The reaction O-H* + Hf(NMe2)4 → O-Hf(NMe2)3* + HNMe2 (Hf(NMe2)4 = tetrakis(dimethylamido)hafnium) at a full inhibitor layer of methanesulfonic acid (bound by MeSO3H + OH* → CH3SO3* + H2O; 3.4 per nm²) on a-SiO2 slab with 4.1 surface OH per nm² (1.45 nm² slab cell, gas phase at 10 Pa) was studied in transition-state theory on optB88-vdW//r²SCAN+rVV10 (remark: not checked against measurements; from a constrained structure, not a true saddle; one patch of a glass that a learned potential made; the slab has a lower form; with estimated vibrations), where its log10 of the first-order rate constant for reaction of the adsorbed species, in s⁻¹, at 250 °C equals -3.3.
Within RPBE//r²SCAN+rVV10, the reaction Y* + 3 F* + 3 Hacac(g) → Y vacancy + Y(acac)3(g) + 3 HF(g) at a top Y atom (originally bonded to 3 O and 3 F) on surface-fluorinated bixbyite Y2O3(111) (F coverage: 3.1 atoms/nm²) (A = 1.94 nm² per surface cell) (remark: r2SCAN+rVV10 missed its lab check on which materials etch) is found to have an overall reaction energy, normalized per atom removed of 5.47 eV.
Within PBEsol + Boltzmann transport with electron-phonon scattering, PtAg3 (space group Pm-3m) (remark: the same calculation in r2SCAN missed its lab check) is found to have a phonon-limited electrical resistivity at 295 K of 2.71 μΩ cm and an electron mean free path at 295 K, ρλ/ρ_ph of 35.9 nm.
The 12 O atoms (those within 4 Å of the defect) at an O vacancy holding one H (charge +1; as H on metal; the missing O was bonded to 1 Ga and 2 Zn; nearest metals Ga at 1.5 Å, Zn at 2.0 Å, Zn at 2.6 Å, Ga at 2.9 Å and Ga at 2.9 Å) in a-InGaZnO4 cooled at a rate of 3 × 10¹² K/s was studied in DFT (r2SCAN) (remark: not checked against measurements; a learned potential made the glass; includes a lasting rearrangement of the glass; without the cell's charged background, about 0.2 eV higher per unit of positive charge), where its average defect-induced change in the initial-state O 1s binding energy of the same atoms equals -0.02 eV.
Ru migration by the vacancy mechanism in Ta2C (space group P-3m1) (on Ta's site, paired with a vacancy of Ta) was studied in HSE06 on r²SCAN geometries (remark: not checked against measurements; a structure wasn't relaxed in its final electronic state; a hybrid on so coarse a k-mesh is unreliable in a metal; activation energies built on it missed their lab check), where its migration energy in the (001) plane equals 3.51 eV and its maximum saddle-point energy of the dopant-moving jumps, with the lowest dopant–vacancy pair as zero equals 3.51 eV.
oxygen substituting for sulfur in a free-standing black-phosphorus-like puckered GeS monolayer was studied in r²SCAN+rVV10, where its lowest-energy charge state for a mid-gap Fermi level equals 0.00 e.
An In atom (neighbours O at 2.10, 2.12, 2.18, 2.24, 2.26 and 2.44 Å; nearest metal Ga at 3.06 Å; 4.8 Å from the defect) at an O vacancy holding one H (charge 0; as H on metal; the missing O was bonded to 1 In and 2 Ga; nearest metals In at 1.6 Å, Ga at 2.0 Å, Ga at 2.7 Å, Ga at 3.5 Å and In at 3.7 Å) in amorphous indium-gallium oxide (1:1 In:Ga) was studied in HSE06 on r²SCAN geometries (remark: a learned potential made the glass; this form is never the stable one in HSE06), where its s-orbital spin population in the atom's PAW sphere equals 0.002 electrons, its spin-up minus spin-down p occupancy of the atom's PAW sphere equals 0.001 electrons and its spin-up minus spin-down d occupation in the atom's PAW sphere equals 0.001 electrons.
the gas-phase reaction Pb(NMe2)4 → PbH(NMe2)3 + MeN=CH2 was studied in PBE0-D3(BJ), where its absolute wavenumber of the transition state's imaginary normal mode equals 1856 cm-1, its transition-state C-H bond length (bond being broken) equals 1.359 Å, its transition-state Pb-N bond length (bond being broken) equals 3.935 Å and its d_TS(Pb-H), forming bond equals 2.027 Å.
Al_Si at the C-core Lomer edge dislocation in SiC (space group F-43m) (Burgers vector 1/2⟨110⟩, line along ⟨110⟩, glide plane (001), core structure: 5/7 ring, one defect per 12.3 Å of line) was studied in DFT (r2SCAN) (remark: this method missed its lab check in Si; the crystal between the cell's cores is strongly sheared), where its defect–dislocation binding energy for q = -1, positive for attraction equals 1.22 eV.
the elementary step MoOCl2* → MoCl2* + O* on β-Mo2N(001) (Mo/N termination) was studied in harmonic transition-state theory on optB88-vdW//rev-vdW-DF2 (remark: the same calculation in rev-vdW-DF2 missed its lab check on barriers), where its log10(k_f/s⁻¹) at 200 °C equals 2.5, its log10(k_f/s⁻¹) at 300 °C equals 4.3, its log10(k_f/s⁻¹) at 400 °C equals 5.6 and its log10 k_b (s⁻¹ per site, unit coverages) at 300 °C equals 7.6.
Si3Ge (P-4m2) with P on 12.5% of the Ge sites (1.5×10²¹ cm⁻³) (ordered alloy, periodic array of neutral dopants, at the undoped r2SCAN lattice, no spin-orbit coupling) was studied in TASK on r²SCAN geometries (remark: not checked against measurements), where its host-core-aligned shift of the valence band maximum (VBM) with doping equals -0.127 eV, its Bloch spectral weight of the VB edge equals 96 %, its P character at the top of the valence band equals 2.5 %, its doping-induced conduction band edge shift (aligned at the host cores) equals -0.174 eV, its Bloch character retained by the conduction band edge equals 97 % and its proportion of the CBM wavefunction residing on P equals 7.8 %.
Na_Pb substitutional defect at the 180° DW on (100) in tetragonal PbTiO3 (a and b fixed to the SrTiO3 lattice, q = -1, defect site (0, 0, 0) in the paraelectric reference cell, 65 Å² of wall per defect, wall kept planar as it moves) was studied in r²SCAN+rVV10 (remark: not checked against measurements), where its activation energy for motion of an equal area of pristine domain wall equals 0.317 eV.
Within DD-PBE0 on r²SCAN geometries, an extra Co atom in organosilicate glass (SiCOH) with two methyl groups to three Si (charge +1, Fermi level at mid-gap, mean over cells' lowest sites) (remark: not checked against measurements; the glass is a bond-switching model) is found to have a solution energy relative to a free Co atom of -1.52 eV.
Within r²SCAN-D4//PBE0-D3(BJ), the gas-phase reaction GaHEt2 → GaHEt + Et (remark: not checked against measurements) is found to have a bond-breaking enthalpy at 298 K of 267.2 kJ mol⁻¹.
Within r²SCAN ΔSCF on r²SCAN+rVV10 geometries, an Al atom (bonded to 2 C and Cl, and to F of the surface) of intact adsorbed AlMe2Cl on a-Al2O3 (7.2 F/nm²) (coverage = 0.90/nm2) (remark: not checked against measurements; one small patch, and a learned potential made the glass; the surface is metastable, as it has a lower form; a bond of the surface opens) is found to have an Al 2p3/2 binding energy shift relative to Al bonded to 2 C and Cl in gas-phase AlMe2Cl of -0.37 eV, an initial-state part of the Al 2p3/2 shift (relative to Al bonded to 2 C and Cl in gaseous AlMe2Cl) of 0.38 eV and a final-state (screening) part of the Al 2p3/2 shift (relative to Al bonded to 2 C and Cl in gaseous AlMe2Cl) of -0.75 eV.
the gas-phase reaction SiCl3(CH2CH2CH3) + Si(O)(OSiH3)2 → SiCl(OSiH3)2(OSiCl2(CH2CH2CH3)) (second reactant: a molecular model of a silanone, which is an Si=O; surface modeled: silica) was studied in ωB97X-D3(BJ), where its length of the reacting Si–Cl bond in the first reactant equals 2.04 Å, its BO_Mayer(Si–Cl) of the reacting bond in reactant 1 equals 1.20 and its Hirshfeld charge of Si in the first reactant equals 0.36 e.
Within DFT (r2SCAN), polar orthorhombic (Pca21) ZrO2 with Ge on 6.25% of the cation sites ((001) film at -2% biaxial strain, one quasi-random Zr30Ge2O64 cell, uniform polarization reversal with oxygen crossing the cation planes, through Pbcm) (remark: not checked against measurements) is found to have an energy barrier for polarization reversal of 135.2 meV per formula unit, an E_reversed − E_initial (dopants fixed in place) of 0.3 meV per formula unit and a switched charge density along c divided by two (P_s) of 75.4 μC cm⁻².
electron-impact cracking of SbClBr gas to SbBr⁺ + Cl + 2e⁻ was studied in ωB97M-V//ωB97X-D3(BJ) (remark: not checked against measurements), where its thermodynamic threshold energy at 0 K equals 11.41 eV.
Butanethiol adsorbed on bare Cu(100) (1.01 nm² cell) was studied in r²SCAN+rVV10, where its shortest distance from the molecule's S to the surface's Cu equals 2.30 Å and its net Bader charge on the adsorbed molecule equals 0.03 e.
Within r²SCAN+rVV10, wurtzite ZnO with Mg on 16.7% of the cation sites ((0001) film at -3% biaxial strain, one quasi-random Zn40Mg8O48 cell) (remark: not checked against measurements) is found to have a low-frequency dielectric constant for E ⊥ c, clamped cell of 7.62 and a clamped static relative permittivity along the c axis of 8.17.
Within DFT (r2SCAN), a random zinc-blende Cd0.75Zn0.25Te alloy is found to have an a-axis lattice parameter of 6.444 Å, a ⟨d(Cd-Te)⟩ of 2.833 Å and a ⟨d(Te-Zn)⟩ of 2.672 Å.
SiH(ads) → H(ads) + Si(ads) on Mo(110) at 10.7 nm⁻² F precoverage (lateral cell area: 1.12 nm²) was studied in RPBE//rev-vdW-DF2 (remark: the layer rearranges into a higher form than its reference, and a lower one may exist; the layer has a lower arrangement that the search missed; the saddle is mainly another motion than the bond's breaking), where its activation energy (E_a) relative to the adsorbed reactant state equals 0.37 eV and its reverse barrier referenced to the products adsorbed separately equals 0.49 eV.
Within DFT (r2SCAN), a ruthenium-for-gallium substitution in GaN (net magnetization 1 μB (q = 0), 2 μB (q = -1), metastable geometry for q = -1) (remark: one charge would lose its carrier to a band; such values missed their lab check) is found to have a Franck–Condon relaxation energy in charge state 0 after a vertical transition from charge state -1 of 0.57 eV, a dimensionless Huang–Rhys coupling constant S for the defect relaxing in charge state 0 from its charge -1 geometry of 16, an effective vibrational energy ħΩ of the charge 0 state along the 0/-1 configuration coordinate of 30 meV, a Franck–Condon relaxation energy in charge state -1 after a vertical transition from charge state 0 of 0.52 eV, a dimensionless Huang–Rhys coupling constant S for the defect relaxing in charge state -1 from its charge 0 geometry of 15 and an effective vibrational energy ħΩ of the charge -1 state along the 0/-1 configuration coordinate of 29 meV.
gaseous GaMe(SMe)⁻ (singlet, anion of: (methanethiolato)(methyl)gallium) was studied in ωB97X-D3(BJ), where its Hirshfeld atomic charge of Ga equals -0.16 e, its sum of Hirshfeld atomic charges over the CH3 ligand equals -0.37 e and its Hirshfeld charge on the methanethiolato ligand equals -0.47 e.